First-principles data

transition-state theory on HSE06-D3(BJ)//r2SCAN+rVV10 gives trichloro(cyclopentadienyl)hafnium adsorbed on a full inhibitor layer of (dimethylamino)trimethylsilane (bound by SiMe3(NMe2) + H* → SiC3H9* + C2H7N; 2.8 per nm²), less one molecule per cell, on amorphous SiO2 with 4.1 OH per nm² (1.45 nm² cell, gas at 10 Pa) (remark: not checked against measurements; one patch of a glass that a learned potential made; the slab has a lower form; with estimated vibrations) a lg θ$_{eq}$ for molecular adsorption at 250 °C, with no reactions considered of -6.4.